| Crystal | Symmetry | System | Functional | Remark | Result |
|---|---|---|---|---|---|
| Cu | Fm$\bar{3}$m, cubic | Bi solute atom at an Cu lattice site, coherent TB on (111), | DFT-r2SCAN | - | Q$_{Bader}$(Bi), site nearest the fault plane 0.14 e; shortest interatomic distance from Bi at the site adjacent to the fault plane (closest site) 2.643 Å; bismuth Bader net charge away from the fault (bulk-like site) 0.14 e; shortest bond length of Bi in the bulk-like region away from the fault 2.643 Å; defect relaxation volume away from the fault, in the bulk-like region 16.4 Å^3 |
| Bi_i in amorphous Si$_{3}$N$_{4}$ | - | total cell charge +1, mean over cells of the lowest-energy site | DFT-r2SCAN | a learned potential made the glass; the guest binds to a flaw of the glass in some cells | electrons lost by Bi according to Bader charge analysis 1.43 e; total spin moment of the cell 0 μ_B |
| As1 In1 | F$\bar{4}$3m, cubic | bismuth on an arsenic site at an antiphase domain boundary lying on (110), after a lateral shift from the ideal structure, charge state 0 | DFT-r2SCAN | - | Q$_{Bader}$(Bi), site nearest the fault plane -0.19 e; shortest interatomic distance from Bi at the site adjacent to the fault plane (closest site) 2.706 Å; bismuth Bader net charge away from the fault (bulk-like site) -0.50 e; shortest bond length of Bi in the bulk-like region away from the fault 2.835 Å; defect relaxation volume away from the fault, in the bulk-like region 16.7 Å^3 |
| one Bi atom on free-standing monolayer 1T-PtSe2 with two Se vacancies, one in each face and as close as they can be | - | where it lands | r2SCAN+rVV10 | - | electrons lost by Bi according to Bader charge analysis 0.69 e; Hirshfeld moment on Bi 0.18 μ_B; total spin moment of the cell 1 μ_B; d$_{min}$(Bi–Pt) 2.69 Å |
| extra Bi atom in amorphous fluorosilicate glass (SiOF) with 7% F | - | total cell charge +1, mean over cells of the lowest-energy site | DFT-r2SCAN | the glass is a bond-switching model | electrons lost by Bi according to Bader charge analysis 0.89 e; total spin moment of the cell 2 μ_B |